When gaseous TaHF (name: fluorohydridotantalum) is calculated with ωB97M-V//ωB97X-D3(BJ) (remark: a ground state's spin is unsure), the Ta 5d character of the orbital vacated on vertical ionization is 84 %, the Ta 6s character of the orbital vacated on vertical ionization is 7 %, the contribution from outside the free atoms' occupied shells to the orbital emptied by vertical ionisation is 6 % and the root-mean-square (RMS) radius of the orbital from which the electron is removed in vertical ionization is 1.4 angstrom.
We ran ωB97M-V//ωB97X-D3(BJ) on gaseous TaCl3(NH2) (name: amidotrichlorotantalum) and found that its Ta 5d character of the orbital vacated on vertical ionization is 70 %, its Cl 3p character of the orbital vacated on vertical ionization is 19 %, its contribution from outside the free atoms' occupied shells to the orbital emptied by vertical ionisation is 6 % and its root-mean-square (RMS) radius of the orbital from which the electron is removed in vertical ionization is 1.6 angstrom.
We ran ωB97M-V//ωB97X-D3(BJ) on gaseous TaCl4 (name: tantalum tetrachloride) and found that its Ta 5d character of the orbital vacated on vertical ionization is 65 %, its Cl 3p character of the orbital vacated on vertical ionization is 26 %, its contribution from outside the free atoms' occupied shells to the orbital emptied by vertical ionisation is 6 % and its root-mean-square (RMS) radius of the orbital from which the electron is removed in vertical ionization is 1.7 angstrom.